Relaxed structures from a DFT study of these cases:
- bis(ethylcyclopentadienyl)ruthenium adsorbed on a full inhibitor layer of (dimethylamino)trimethylsilane (bound by SiMe3(NMe2) → SiC5H14N* + ½ H2; 2.0 per nm²) on bare Rh(111)
- the reaction Ru(EtCp)2 → C14H17Ru* + H* (by C-H scission; Ru(EtCp)2 = bis(ethylcyclopentadienyl)ruthenium) at a full inhibitor layer of (dimethylamino)trimethylsilane (bound by SiMe3(NMe2) → SiC5H14N* + ½ H2; 2.0 per nm²) on bare Rh(111)
- the reaction [C5H14NSi]* + Ru(EtCp)2 → EtCp* + [C5H14NSi]Ru(EtCp)* (Ru(EtCp)2 = bis(ethylcyclopentadienyl)ruthenium) at a full inhibitor layer of (dimethylamino)trimethylsilane (bound by SiMe3(NMe2) → SiC5H14N* + ½ H2; 2.0 per nm²) on bare Rh(111)
- bis(ethylcyclopentadienyl)ruthenium adsorbed on a full inhibitor layer of (dimethylamino)trimethylsilane (bound by SiMe3(NMe2) → SiC5H14N* + ½ H2; 2.0 per nm²), less one molecule per cell, on bare Rh(111)
- the reaction Ru(EtCp)2 → C14H17Ru* + H* (by C-H scission; Ru(EtCp)2 = bis(ethylcyclopentadienyl)ruthenium) at a full inhibitor layer of (dimethylamino)trimethylsilane (bound by SiMe3(NMe2) → SiC5H14N* + ½ H2; 2.0 per nm²), less one molecule per cell, on bare Rh(111)
- the reaction Ru(EtCp)2 → Ru(EtCp)* + EtCp* (Ru(EtCp)2 = bis(ethylcyclopentadienyl)ruthenium) at a full inhibitor layer of (dimethylamino)trimethylsilane (bound by SiMe3(NMe2) → SiC5H14N* + ½ H2; 2.0 per nm²), less one molecule per cell, on bare Rh(111)

They can include metastable forms and reference structures, such as a clean host or a free molecule. Learned potentials proposed many of the starting structures, and made any amorphous part.

A slab (C19H32NRh64RuSi, net moment 2.3 μB), relaxed in r2SCAN+rVV10 with the first 32 atoms held:
118
Lattice="10.7142 0 0 -5.3571 9.2788 0 0 0 27.5" pbc="T T F"
Rh 0 1.546 6
Rh 2.679 1.546 6
Rh 5.357 1.546 6
Rh 8.036 1.546 6
Rh -1.339 3.866 6
Rh 1.339 3.866 6
Rh 4.018 3.866 6
Rh 6.696 3.866 6
Rh -2.679 6.186 6
Rh 0 6.186 6
Rh 2.679 6.186 6
Rh 5.357 6.186 6
Rh -4.018 8.506 6
Rh -1.339 8.506 6
Rh 1.339 8.506 6
Rh 4.018 8.506 6
Rh 1.339 0.773 8.187
Rh 4.018 0.773 8.187
Rh 6.696 0.773 8.187
Rh 9.375 0.773 8.187
Rh 0 3.093 8.187
Rh 2.679 3.093 8.187
Rh 5.357 3.093 8.187
Rh 8.036 3.093 8.187
Rh -1.339 5.413 8.187
Rh 1.339 5.413 8.187
Rh 4.018 5.413 8.187
Rh 6.696 5.413 8.187
Rh -2.679 7.732 8.187
Rh 0 7.732 8.187
Rh 2.679 7.732 8.187
Rh 5.357 7.732 8.187
Rh -0.006 0.012 10.346
Rh 2.668 0.004 10.341
Rh 5.351 0.001 10.344
Rh 8.031 -0.001 10.336
Rh 4.01 2.318 10.345
Rh 2.664 4.635 10.343
Rh 5.356 4.636 10.337
Rh -1.345 6.959 10.337
Rh 1.332 6.959 10.345
Rh 6.69 6.96 10.341
Rh -1.34 2.332 10.368
Rh 1.322 2.316 10.35
Rh 6.709 2.312 10.367
Rh -2.672 4.636 10.362
Rh -0.016 4.634 10.362
Rh 4.01 6.973 10.351
Rh 2.664 1.543 12.498
Rh 5.333 1.546 12.505
Rh 7.998 1.551 12.526
Rh 1.345 3.866 12.491
Rh 4.006 3.866 12.505
Rh 6.66 3.878 12.491
Rh -2.697 6.211 12.488
Rh -0.005 6.202 12.486
Rh 2.671 6.176 12.504
Rh 5.346 6.18 12.493
Rh -4.013 8.498 12.503
Rh -1.35 8.515 12.502
Rh 1.314 8.494 12.506
Rh 4.018 8.465 12.499
Rh -0.028 1.549 12.569
Rh -1.351 3.915 12.657
C 9.501 1.101 14.274
H 8.365 1.227 14.386
H 9.683 0.087 14.674
H 1.673 3.32 14.897
N -1.401 3.967 14.864
H 7.457 4.98 14.921
H 7.328 3.209 14.974
H -1.17 6.057 15.025
H 4.469 6.847 15.039
H 1.348 7.788 15.035
H 0.355 5.153 15.056
C 7.909 4.067 15.326
H -2.723 8.975 15.29
Si -0.621 2.428 15.445
C -0.683 5.148 15.391
H -3.528 7.414 15.445
H 5.106 4.277 15.518
H 1.725 1.724 15.612
C 1.208 2.685 15.661
C 4.084 6.239 15.851
C -2.961 8.172 15.995
C 4.436 4.881 16.113
C 1.174 8.075 16.082
H 0.754 9.084 16.082
H -2.013 7.73 16.307
H 7.852 4.112 16.419
H -0.704 5.156 16.492
H 0.422 7.395 16.489
H 3.174 8.749 16.512
H 1.41 3.136 16.637
C 3.125 6.661 16.828
H -4.652 9.196 16.838
C 2.47 8.003 16.889
H 8.339 1.867 17.17
C 9.402 2.118 17.17
C -3.751 8.683 17.188
C 3.699 4.45 17.255
H 9.937 1.288 17.636
H 2.197 0.16 17.723
H 3.732 3.465 17.695
C 2.884 5.541 17.691
H -2.805 5.905 17.658
H -1.169 2.992 17.813
Ru 4.973 6.124 17.846
H 2.272 8.265 17.933
C -4.16 7.612 18.15
C -3.595 6.303 18.274
H 2.204 5.532 18.53
C 5.564 7.74 19.176
C 6.481 5.63 19.359
H 4.962 8.618 19.361
H 6.701 4.633 19.707
C 5.519 6.522 19.92
H 4.879 6.317 20.764

A slab (C5H14NRh64Si, net moment 2.4 μB), relaxed in r2SCAN+rVV10 with the first 32 atoms held:
85
Lattice="10.7142 0 0 -5.3571 9.2788 0 0 0 25" pbc="T T F"
Rh 0 1.546 6
Rh 2.679 1.546 6
Rh 5.357 1.546 6
Rh 8.036 1.546 6
Rh -1.339 3.866 6
Rh 1.339 3.866 6
Rh 4.018 3.866 6
Rh 6.696 3.866 6
Rh -2.679 6.186 6
Rh 0 6.186 6
Rh 2.679 6.186 6
Rh 5.357 6.186 6
Rh -4.018 8.506 6
Rh -1.339 8.506 6
Rh 1.339 8.506 6
Rh 4.018 8.506 6
Rh 1.339 0.773 8.187
Rh 4.018 0.773 8.187
Rh 6.696 0.773 8.187
Rh 9.375 0.773 8.187
Rh 0 3.093 8.187
Rh 2.679 3.093 8.187
Rh 5.357 3.093 8.187
Rh 8.036 3.093 8.187
Rh -1.339 5.413 8.187
Rh 1.339 5.413 8.187
Rh 4.018 5.413 8.187
Rh 6.696 5.413 8.187
Rh -2.679 7.732 8.187
Rh 0 7.732 8.187
Rh 2.679 7.732 8.187
Rh 5.357 7.732 8.187
Rh -0.007 0.011 10.345
Rh 2.668 0.002 10.342
Rh 5.35 0.002 10.343
Rh 8.031 0 10.336
Rh 1.323 2.316 10.349
Rh 4.01 2.318 10.344
Rh 2.665 4.637 10.341
Rh 5.357 4.638 10.339
Rh -1.345 6.958 10.339
Rh 1.33 6.96 10.345
Rh 6.691 6.959 10.343
Rh -1.34 2.331 10.365
Rh 6.708 2.314 10.364
Rh -2.67 4.635 10.368
Rh -0.016 4.634 10.363
Rh 4.011 6.975 10.357
Rh 2.665 1.542 12.495
Rh 5.334 1.546 12.501
Rh 7.994 1.551 12.522
Rh 1.347 3.868 12.485
Rh 4.007 3.867 12.5
Rh 6.661 3.879 12.494
Rh -2.696 6.208 12.495
Rh -0.005 6.201 12.489
Rh 2.67 6.178 12.502
Rh 5.345 6.179 12.501
Rh -4.008 8.494 12.502
Rh -1.35 8.515 12.504
Rh 1.312 8.491 12.499
Rh 4.019 8.465 12.513
Rh -0.023 1.548 12.56
Rh -1.348 3.912 12.67
C 9.467 1.063 14.228
H 8.338 1.257 14.364
H 9.593 0.041 14.639
H 1.738 3.131 14.893
N -1.356 3.928 14.888
H 7.517 4.964 14.96
H 0.42 5.088 15.042
H 7.361 3.203 15.07
H -1.093 6.012 15.096
Si -0.605 2.352 15.423
C 7.966 4.058 15.381
C -0.603 5.088 15.42
H 1.696 1.553 15.654
C 1.231 2.544 15.666
H 7.949 4.133 16.475
H -0.587 5.068 16.519
H 1.435 3.004 16.638
H 8.358 1.699 17.108
C 9.422 1.941 17.122
H 9.954 1.066 17.506
H -1.134 2.753 17.837
